A 2D form of PtSSe (Cm) (number of layers: 1) was studied in HSE06+D3 (remark: doubtful), where its ionization energy equals 6.94 eV.